| Compound | System | Theory | Remark | Result |
|---|---|---|---|---|
| Al(CH3)F2 on the (0001) surface of ruthenium | - | RPBE//rev-vdW-DF2 | the same calculation in rev-vdW-DF2 missed its lab check; some starts fell apart, so it may be short-lived | chemisorption or physisorption energy (negative if bound) -0.59 eV; formation energy w.r.t. Al(s) + CH4(g) + HF(g) + H2(g) -2.47 eV |
| CHF3 adsorbed on bare Ti(0001) | coverage 0.84 per nm², intact | rev-vdW-DF2 | the same calculation in r2SCAN+rVV10 missed its lab check; the program warned about an electronic state | E_slab+ads − E_slab − E_ads,free -0.28 eV |
| SF6 adsorbed on Si(100)-(2×1) with one NH2 and one H per dimer, all NH2 on the same side of the row | coverage 0.85 per nm², intact | HSE06-D3//r2SCAN+rVV10 | not checked against measurements; at best metastable, as a reacted form is lower in r2SCAN+rVV10 | E_slab+ads − E_slab − E_ads,free -0.21 eV |
| ClF3 precursor or reactant on a fluorinated monoclinic HfO2(-111) surface with 18.3 fluorine atoms per nm² | coverage 0.76 per nm², intact | ωB97M-V//r2SCAN+rVV10 | not checked against measurements; partly dissociated, with a bond stretched by over 18%; the surface is metastable, as it has a lower form; a bond of the surface opens | E_slab+ads − E_slab − E_ads,free -0.98 eV |
| atomic O adsorbed on fluorinated wurtzite ZnO(0001), with 5.6 bridging F per nm² | coverage 0.92 per nm² | rev-vdW-DF2//r2SCAN+rVV10 | not checked against measurements; the slab has an unscreened polarization field; a bond of the surface opens | E_slab+ads − E_slab − E_ads,free -2.27 eV; adsorption energy E_ads, with ½ E(O2) as the adsorbate reference 0.82 eV |
| SiI3N(C(CH3)(NCH(CH3)2))(CH(CH3)2) adsorbed on Si-terminated NiSi2(111) | - | optB88-vdW//rev-vdW-DF2 | the same calculation in rev-vdW-DF2 missed its lab check; a lower, chelated state may have been missed | chemisorption or physisorption energy (negative if bound) -0.58 eV; ΔE_form against gas-phase CH4, NH3, SiH4, HI and H2 3.34 eV |
| AlCl2I/Al3Ta(110) (Al-terminated) | - | optB88-vdW//rev-vdW-DF2 | the same calculation in rev-vdW-DF2 missed its lab check | chemisorption or physisorption energy (negative if bound) -2.42 eV; formation energy w.r.t. Al(s) + HCl(g) + HI(g) + H2(g) -5.59 eV |
| OCH3 adsorbed on the hydroxylated α-Al2O3 (0001) surface (15.3 bridging OH nm⁻²) | coverage 0.73 per nm², intact | rev-vdW-DF2//r2SCAN+rVV10 | not checked against measurements | E_slab+ads − E_slab − E_ads,free -0.60 eV |
| Hf(NEt2)4 adsorbed on TiN(111), with a full layer of O in the places of the next N | coverage 0.68 per nm², intact | vdW-DF2 | not checked against measurements; an idealized termination; a bond of the surface opens | E_slab+ads − E_slab − E_ads,free -2.33 eV |
| atomic Cl adsorbed on α-cristobalite SiO2(101) with 4.9 Cl per nm² | coverage 0.61 per nm² | RPBE-D3//r2SCAN+rVV10 | not checked against measurements | E_slab+ads − E_slab − E_ads,free -0.30 eV; adsorption energy E_ads, with ½ E(Cl2) as the adsorbate reference 0.99 eV |
| ClF3 on amorphous InGaZnO4 with 6.9 OH/nm² | coverage 0.86 per nm², intact | HSE06-D3//r2SCAN+rVV10 | not checked against measurements; one small patch, and a learned potential made the glass; the surface is metastable, as it has a lower form; at best metastable, as a reacted form is lower in r2SCAN+rVV10 | E_slab+ads − E_slab − E_ads,free -0.88 eV |
| SiBr4 adsorbed on hydroxylated monoclinic ZrO2(-111), with 4.5 bridging OH per nm² | coverage 0.75 per nm², intact | RPBE-D3//r2SCAN+rVV10 | not checked against measurements; partly dissociated, with a bond stretched by over 18%; a bond of the surface opens | E_slab+ads − E_slab − E_ads,free -1.65 eV |
| cyclo[CH2CH2CH2CH2CH2CH2] adsorbed on Mo(321) | - | RPBE//rev-vdW-DF2 | the same calculation in rev-vdW-DF2 missed its lab check | chemisorption or physisorption energy (negative if bound) 0.27 eV; formation energy ΔE_f with respect to gaseous CH4 and H2 4.99 eV |
| HfCl4 adsorbed on Si0.5Ge0.5(100), with OH on each dimer's Si and H on its Ge, on alternate sides of the row | coverage 0.82 per nm², intact | RPBE-D3//r2SCAN+rVV10 | not checked against measurements; one random arrangement of the alloy | E_slab+ads − E_slab − E_ads,free -1.00 eV |
| silylating agent trimethylchlorosilane adsorbed on unpassivated tungsten (110) | coverage 0.88 per nm², intact | vdW-DF2 | the same calculation in r2SCAN+rVV10 missed its lab check; at best metastable, as a reacted form is lower in r2SCAN+rVV10 | E_slab+ads − E_slab − E_ads,free -0.44 eV |
| AlH(CH3)Cl/Al3Sc(111) with mixed Al/Sc termination | - | RPBE//rev-vdW-DF2 | the same calculation in rev-vdW-DF2 missed its lab check; some starts fell apart, so it may be short-lived | chemisorption or physisorption energy (negative if bound) -1.02 eV; formation energy w.r.t. Al(s) + CH4(g) + HCl(g) + H2(g) -1.01 eV |